Computed values

amorphous indium gallium zinc oxide with an atomic ratio of In:Ga:Zn = 4:2:3, O atom (bonded to 3 In and 1 Zn; 2.92 Å from the defect) at interstitial H (charge -1; as a hydroxyl; nearest metals In at 2.3 Å, In at 2.5 Å, Zn at 2.5 Å, In at 2.6 Å and In at 2.8 Å) by HSE06 on r2SCAN geometries (remark: such values missed their lab check; a learned potential made the glass; metals trap two of the electrons, and in HSE06 such forms are almost never as stable as charge +1) -> ¹⁷O C_Q 1.93 MHz
clean MgO(100) surface, surface O atom (bonded to 4 Mg, and to Si of the adsorbate; 0.5 Å above the adsorbate-free surface's top heavy atom) beside the adsorbed product of the step SiMe3(NMe2) → SiMe3* + NMe2*, adsorption density 0.71 nm⁻² by r2SCAN ΔSCF on r2SCAN+rVV10 geometries (remark: its lab check passed, but had no case like this; the product may have lower forms) -> O 1s binding energy (referenced to the vacuum level of the adsorbate-free surface, calibrated to one measured line) 535.59 eV, XPS chemical shift of O 1s from the substrate component 1.72 eV, initial-state O 1s chemical shift referenced to the substrate signal 1.80 eV, ΔBE_final(O 1s) vs. substrate peak -0.08 eV